harmonic transition-state theory on optB88-vdW//rev-vdW-DF2 gives *CH3CHCH2 → *CH2CHCH2 + *H over Ru(0001) (remark: the same calculation in rev-vdW-DF2 missed its lab check on barriers) a log₁₀ of the forward rate constant kf (s⁻¹) at 200 °C of 9.7, a log₁₀ of the forward rate constant kf (s⁻¹) at 300 °C of 10.3, a log₁₀ of the forward rate constant kf (s⁻¹) at 400 °C of 10.8, a 300 °C reverse rate constant per site at unit coverages, log10(k/s⁻¹) of 7.2 and a reactive sticking coefficient at 300 °C (log10) of 0.0. harmonic transition-state theory on r²SCAN+rVV10//rev-vdW-DF2 gives the decomposition of chemisorbed or physisorbed CHNH2 to surface-bound CHNH and H on Ni/Si-terminated NiSi(111) (remark: the same calculation in rev-vdW-DF2 missed its lab check on barriers) a log₁₀ of the forward rate constant kf (s⁻¹) at 200 °C of 3.9, a log₁₀ of the forward rate constant kf (s⁻¹) at 300 °C of 5.5, a log₁₀ of the forward rate constant kf (s⁻¹) at 400 °C of 6.7 and a 300 °C reverse rate constant per site at unit coverages, log10(k/s⁻¹) of 1.2. harmonic transition-state theory on optB88-vdW//rev-vdW-DF2 predicts that the reaction SiBr3* → SiBr2* + Br* on Mo(321) (remark: the same calculation in rev-vdW-DF2 missed its lab check on barriers; a reactant or product has no intact minimum; further bonds break past the saddle) has a log₁₀ of the forward rate constant kf (s⁻¹) at 200 °C of 11.9, a log₁₀ of the forward rate constant kf (s⁻¹) at 300 °C of 12.0 and a log₁₀ of the forward rate constant kf (s⁻¹) at 400 °C of 12.1. harmonic transition-state theory on RPBE//rev-vdW-DF2 gives the decomposition of chemisorbed or physisorbed CH2OH to surface-bound CHOH and H on Co/Si-terminated CoSi2(110) a log₁₀ of the forward rate constant kf (s⁻¹) at 200 °C of 7.8, a log₁₀ of the forward rate constant kf (s⁻¹) at 300 °C of 8.8, a log₁₀ of the forward rate constant kf (s⁻¹) at 400 °C of 9.5 and a 300 °C reverse rate constant per site at unit coverages, log10(k/s⁻¹) of 9.2. harmonic transition-state theory on RPBE//rev-vdW-DF2 gives Hf(NH)I3(ad) → Hf(HI)NI2(ad) on HfN(100) (Hf/N-terminated) (remark: the program warned about an electronic state) a log₁₀ of the forward rate constant kf (s⁻¹) at 200 °C of -17.8, a log₁₀ of the forward rate constant kf (s⁻¹) at 300 °C of -12.3, a log₁₀ of the forward rate constant kf (s⁻¹) at 400 °C of -8.3 and a log10 kb(300 °C) in s⁻¹, backward reaction of 13.1. harmonic transition-state theory on r²SCAN+rVV10//rev-vdW-DF2 predicts that the decomposition step of surface-bound cyclic CH2CH2CH2CH2CH2 to cyclic CH2CH2CH2CH2CH plus adsorbed H on Ir(111) (remark: the same calculation in rev-vdW-DF2 missed its lab check on barriers) has a log₁₀ of the forward rate constant kf (s⁻¹) at 200 °C of 7.7, a log₁₀ of the forward rate constant kf (s⁻¹) at 300 °C of 8.7, a log₁₀ of the forward rate constant kf (s⁻¹) at 400 °C of 9.4, a 300 °C reverse rate constant per site at unit coverages, log10(k/s⁻¹) of 6.4 and a reactive sticking coefficient at 300 °C (log10) of -0.6. harmonic transition-state theory on rev-vdW-DF2 predicts that the reaction Mo(NH3)Br* → Mo(NH3)* + Br* on Mo/N-terminated β-Mo2N(001) (remark: this method missed its lab check on barriers) has a log₁₀ of the forward rate constant kf (s⁻¹) at 200 °C of 11.1, a log₁₀ of the forward rate constant kf (s⁻¹) at 300 °C of 11.4, a log₁₀ of the forward rate constant kf (s⁻¹) at 400 °C of 11.6 and a 300 °C reverse rate constant per site at unit coverages, log10(k/s⁻¹) of 10.8. harmonic transition-state theory on RPBE//rev-vdW-DF2 predicts that the reaction SiCl2N(CH3)2* → SiClN(CH3)2* + Cl* on Si-terminated tetragonal MoSi2(112) has a log₁₀ of the forward rate constant kf (s⁻¹) at 200 °C of 11.0, a log₁₀ of the forward rate constant kf (s⁻¹) at 300 °C of 11.3, a log₁₀ of the forward rate constant kf (s⁻¹) at 400 °C of 11.5 and a 300 °C reverse rate constant per site at unit coverages, log10(k/s⁻¹) of 8.1. harmonic transition-state theory on optB88-vdW//rev-vdW-DF2 gives the reaction Pt(acac)2* → Pt(CH3C(O)CHC(CH2)O)(acac)* + H* on Si-terminated PtSi(011) (axes b < a < c) (acac: acetylacetonate) (remark: the same calculation in rev-vdW-DF2 missed its lab check on barriers) a log₁₀ of the forward rate constant kf (s⁻¹) at 200 °C of 1.3, a log₁₀ of the forward rate constant kf (s⁻¹) at 300 °C of 2.9, a log₁₀ of the forward rate constant kf (s⁻¹) at 400 °C of 4.1, a 300 °C reverse rate constant per site at unit coverages, log10(k/s⁻¹) of -18.8 and a reactive sticking coefficient at 300 °C (log10) of 0.0. harmonic transition-state theory on optB88-vdW//rev-vdW-DF2 predicts that *WOCl2 → *WOCl + *Cl over W(110) (remark: the same calculation in rev-vdW-DF2 missed its lab check on barriers) has a log₁₀ of the forward rate constant kf (s⁻¹) at 200 °C of 10.2, a log₁₀ of the forward rate constant kf (s⁻¹) at 300 °C of 10.6, a log₁₀ of the forward rate constant kf (s⁻¹) at 400 °C of 10.9 and a 300 °C reverse rate constant per site at unit coverages, log10(k/s⁻¹) of 3.6. harmonic transition-state theory on RPBE//rev-vdW-DF2 gives the reaction SiN(CH3)2* → N(CH3)2* + Si* on Si/Ti-terminated C54-TiSi2(131) (axes a < b < c) a log₁₀ of the forward rate constant kf (s⁻¹) at 200 °C of 10.7, a log₁₀ of the forward rate constant kf (s⁻¹) at 300 °C of 11.2, a log₁₀ of the forward rate constant kf (s⁻¹) at 400 °C of 11.5 and a 300 °C reverse rate constant per site at unit coverages, log10(k/s⁻¹) of 8.8. harmonic transition-state theory on rev-vdW-DF2 gives CC(O)CC(CF2)O(a) → CCCC(CF2)O(a) + O(a) on the Al-terminated (001) face of θ-CuAl2 (remark: this method missed its lab check on barriers; the surface itself rearranges; only an estimate, as no saddle converged) a log₁₀ of the forward rate constant kf (s⁻¹) at 200 °C of 7.7, a log₁₀ of the forward rate constant kf (s⁻¹) at 300 °C of 8.7, a log₁₀ of the forward rate constant kf (s⁻¹) at 400 °C of 9.4 and a 300 °C reverse rate constant per site at unit coverages, log10(k/s⁻¹) of -6.0. harmonic transition-state theory on RPBE//rev-vdW-DF2 predicts that the surface step CH2C(O)CHC(CH)O* + O* → CH2C(O)CHC(C)O* + OH* on the (0001) face of cobalt has a log10 of the forward rate coefficient in s⁻¹ per surface site at 200 °C, for unit coverages of the reactants of -1.6, a log10 of the forward rate coefficient in s⁻¹ per surface site at 300 °C, for unit coverages of the reactants of 0.9, a log10 of the forward rate coefficient in s⁻¹ per surface site at 400 °C, for unit coverages of the reactants of 2.8 and a 300 °C reverse rate constant per site at unit coverages, log10(k/s⁻¹) of 4.2. harmonic transition-state theory on r²SCAN+rVV10//rev-vdW-DF2 predicts that cleavage of iodine from surface-bound SiFI3, with SiFI2 and I both staying adsorbed, on tetragonal WSi2(112) terminated by silicon (remark: the same calculation in rev-vdW-DF2 missed its lab check on barriers; the saddle is mainly another motion than the bond's breaking) has a log₁₀ of the forward rate constant kf (s⁻¹) at 200 °C of 8.6, a log₁₀ of the forward rate constant kf (s⁻¹) at 300 °C of 9.3, a log₁₀ of the forward rate constant kf (s⁻¹) at 400 °C of 9.8 and a reactive sticking coefficient at 300 °C (log10) of -1.7. harmonic transition-state theory on optB88-vdW//rev-vdW-DF2 gives the reaction Ru(cyclo[CCHCHCHCH])* → Ru* + cyclo[CCHCHCHCH]* on Ru/Si-terminated CsCl-type RuSi(110) (remark: the same calculation in rev-vdW-DF2 missed its lab check on barriers; no saddle, and the path may rise further) a log₁₀ of the forward rate constant kf (s⁻¹) at 200 °C of -3.2, a log₁₀ of the forward rate constant kf (s⁻¹) at 300 °C of -0.3, a log₁₀ of the forward rate constant kf (s⁻¹) at 400 °C of 1.8 and a 300 °C reverse rate constant per site at unit coverages, log10(k/s⁻¹) of 9.0. harmonic transition-state theory on rev-vdW-DF2 gives the reaction Ti(CH3CH(CH3)O)4* + H* → Ti(CH3CH(CH3)O)3* + CH3CH(CH3)OH* on Al-terminated γ-TiAl(110) (remark: this method missed its lab check on barriers) a log10 of the forward rate coefficient in s⁻¹ per surface site at 200 °C, for unit coverages of the reactants of -7.1, a log10 of the forward rate coefficient in s⁻¹ per surface site at 300 °C, for unit coverages of the reactants of -3.2, a log10 of the forward rate coefficient in s⁻¹ per surface site at 400 °C, for unit coverages of the reactants of -0.5 and a 300 °C reverse rate constant per site at unit coverages, log10(k/s⁻¹) of 6.8.